DFT results

With rev-vdW-DF2 on r2SCAN+rVV10 geometries, we obtain for the reaction Si-O + HF → Si-F + H-O of one molecule with one Si-O bond in SiO2 glass (at one 1.62 Å bond picked for a low transition state, with the attacked Si bonded to 4 O, and the leaving O to 2 Si at an angle of 128° to the bond) (remark: not checked against measurements; a learned potential made the glass) an E(pre-reaction complex) − E(empty glass) − E(free molecule) of -0.35 eV.

Calculations on the reaction Si-CH3 + CH3OH → Si-OCH3 + CH4 of one molecule with one Si-CH3 bond in hydrogenated amorphous silicon carbonitride (SiCN:H) with 39% H (modelled as Si36N22C28H54) (at one 1.87 Å bond picked as typical, with the attacked Si bonded to 1 H and 3 C, and the leaving C to 3 H and 1 Si at angles of 105°, 113° and 114° to the bond) with PBE0-D3(BJ) on r2SCAN+rVV10 geometries (remark: not checked against measurements; the glass is a bond-switching model) yield an E(pre-reaction complex) − E(empty glass) − E(free molecule) of -0.66 eV.